compound	symmetry	system	theory	remark	surface energy [J/m²]
UBi2 (uranium dibismuthide)	#129	(101) surface plane, film thickness 7.9 Å	DFT (PBEsol)	not the ground state; doubtful	0.89
ordered Na0.5Li0.5O	#194	(11-20) surface plane, film thickness 6.6 Å	WC	doubtful: it includes the strain energy of another functional's geometry	0.84
WRh	#51	(100) surface plane, film thickness 8.8 Å	DFT (PBEsol)	-	2.80
Hf2CN	P4/nmm	(110) surface, 6.8 Å film	AM05	doubtful: it includes the strain energy of another functional's geometry	1.84
TiNbSb	#129	(001) surface plane, film thickness 17.6 Å	r2SCAN+SOC	-	2.81
Fr2RbNbTe4	#121	(100) surface plane, film thickness 9.2 Å	BEEF-vdW	doubtful: it includes the strain energy of another functional's geometry	0.16
MgHfBi	#129	(100) surface plane, film thickness 6.5 Å	DFT (r2SCAN)	-	1.14
Mg2Pd4AuBi	#166	(11-20) surface plane, film thickness 11.3 Å	HSE12s	doubtful: it includes the strain energy of another functional's geometry	0.92
Mo2RuTe4	#2	(001) surface plane, film thickness 14.1 Å	SCAN+rVV10	doubtful: it includes the strain energy of another functional's geometry	0.38
VMo	#221	(110) surface plane, film thickness 8.6 Å	LDA (VWN)	doubtful: it includes the strain energy of another functional's geometry	3.10
SrZnO2	R-3m	(11-20) surface, 7.6 Å film	DFT (PBEsol)	-	0.54
Nb3TiC2Ge2	#156	(11-20) surface plane, film thickness 7.9 Å	DFT (r2SCAN)	-	2.31
Ca2HfO4	#55	(100) surface plane, film thickness 14.2 Å	r2SCAN+SOC	-	1.59
NiBiTe	#156	(11-20) surface plane, film thickness 4.0 Å	r2SCAN+rVV10	doubtful: it includes the strain energy of another functional's geometry	0.64
ordered InP0.6Sb0.4	#5	(100) surface plane, film thickness 4.8 Å	DFT (PBEsol)	-	0.76
D019 trititanium aluminide	-	(10-11) surface plane, film thickness 6.7 Å	DFT (r2SCAN)	-	2.24
La2InGe	#38	(110) surface plane, film thickness 9.4 Å	r2SCAN+SOC	doubtful: it includes the strain energy of another functional's geometry	0.81
SrMgZn2F8	#65	(010) surface plane, film thickness 10.6 Å	r2SCAN+D3(BJ)+SOC	-	0.58
MoRu2Ni2	#107	(110) surface plane, film thickness 3.7 Å	HISS	doubtful: it includes the strain energy of another functional's geometry	2.61
B5P2AsSb2	#5	(100) surface plane, film thickness 3.8 Å	SG4	-	1.70
Pt4Ni5	#139	(100) surface plane, film thickness 3.9 Å	hybrid DFT (HSE06)	doubtful: it includes the strain energy of another functional's geometry	1.80
Sc5Ag4In	#123	(110) surface plane, film thickness 9.6 Å	DFT (r2SCAN)	-	1.22
InGaAsSb	#17	(110) surface plane, film thickness 17.3 Å	HSE12+SOC	doubtful: it includes the strain energy of another functional's geometry	0.48
Ti5WCo4	#123	(110) surface plane, film thickness 6.4 Å	DFT (r2SCAN)	-	2.24
ZrTiMoPd	#216	(110) surface plane, film thickness 9.1 Å	mBEEF	doubtful: it includes the strain energy of another functional's geometry	2.01
La6SbBi5	#12	(010) surface plane, film thickness 6.9 Å	DFT (r2SCAN)	-	0.99
TiWN	I41md	(110) surface, 8.9 Å film	DFT (r2SCAN)	-	3.08
NbRu2Fe	#123	(110) surface plane, film thickness 11.0 Å	LDA (VWN)	doubtful: it includes the strain energy of another functional's geometry	2.62
BaSrCdAs2	#36	(100) surface plane, film thickness 9.0 Å	hybrid DFT (HSE06)	-	0.80
ScHfAu4	#12	(010) surface plane, film thickness 8.8 Å	vdW-DF3-opt2	doubtful: it includes the strain energy of another functional's geometry	2.03
Zr2PtGe2	#12	(001) surface plane, film thickness 17.4 Å	PET-MAD-S 1.6 (machine-learned potential)	-	1.73
Na2LiRhH6	Fm-3m	(110) surface, 7.6 Å film	MACE-MPA-0 (machine-learned potential)	-	0.53